Simulation summary

## gas-phase ligand-exchange reaction ScHBr$_2$ + SiH$_4$ → ScH$_2$Br + SiH$_3$Br
ωB97X-D3(BJ) results
Sc-H distance (new bond in the first product): 1.80 Å
Sc-H Mayer bond order (new bond in the first product): 0.96
Hirshfeld charge on the Sc in the first product: 0.69 e
Si-Br distance (new bond in the second product): 2.21 Å
Si-Br Mayer bond order (new bond in the second product): 1.13
Hirshfeld charge on the Si in the second product: 0.31 e